Computed values

ScIr4InAs in P4/mmm was studied in r²SCAN, where its magnetic moment equals 0.00 μB per atom. Within r2SCAN+rVV10, Gd<sub>2</sub>OS<sub>2</sub> in P2<sub>1</sub>/c, #14 is found to have a magnetic moment of 0.00 μB per atom. Within r²SCAN, Co2VSb in Fm-3m is found to have a magnetic moment of 1.00 μB per atom. W5Os3B2C5 in R3m (no spin) was studied in r²SCAN, where its volume equals 10.7 Å³ per atom. GaAlSiO<sub>4</sub> in P6<sub>3</sub>, #173 was studied in GGA-PBE, where its density equals 2.99 g/cm³, its energy above competing phases equals 101 meV/atom and its cohesive energy equals 5.68 eV/atom. Within r²SCAN, thorium tantalum nitride (ThTaN<sub>3</sub>) in Imma, #74 is found to have a formation energy of -1.69 eV per atom. Within r²SCAN, Cu<sub>2</sub>Cr<sub>2</sub>O<sub>7</sub>Cl<sub>2</sub> in C2/m, #12 is found to have a largest atomic moment of 0.57 μB, a magnetisation of 0.00 T and a lead of parallel spins over the best other order of -17 meV per magnetic atom. CaCuO<sub>2</sub>Br in I4mm, #107 was studied in r2SCANh, where its volume equals 16.9 Å³ per atom.